Calculated properties

Rh5RuTa4 (No. 2) by r2SCAN → unscreened plasma energy of free electrons 3.16 eV, least unscreened plasma energy over polarisations 2.77 eV, lowest plasmon 23.99 eV, sunlight absorbed by an opaque piece 41 %, daylight through a 10 nm film 14 %, width of hyperbolic range 0.00 eV
Ba2Pd6SiAs (R-3m) by r2SCAN → unscreened plasma energy of free electrons 2.98 eV, least unscreened plasma energy over polarisations 2.49 eV, lowest plasmon 10.59 eV, sunlight absorbed by an opaque piece 51 %, daylight through a 10 nm film 29 %, width of hyperbolic range 0.00 eV
Pd6TeSe (No. 38) by r2SCAN → unscreened plasma energy of free electrons 3.89 eV, least unscreened plasma energy over polarisations 2.97 eV, plasmonic quality −ε1/ε2 at 633 nm 0.17, sunlight absorbed by an opaque piece 40 %, daylight through a 10 nm film 28 %, width of hyperbolic range 0.00 eV
ZrZnSi (Pnma) by r2SCAN → unscreened plasma energy of free electrons 2.56 eV, least unscreened plasma energy over polarisations 2.40 eV, lowest plasmon 17.16 eV, sunlight absorbed by an opaque piece 45 %, daylight through a 10 nm film 23 %, width of hyperbolic range 0.00 eV